Ni2FeAlV2O8 [C2/m]
functional: r2SCAN+U
G: 73 GPa
Young modulus: 196 GPa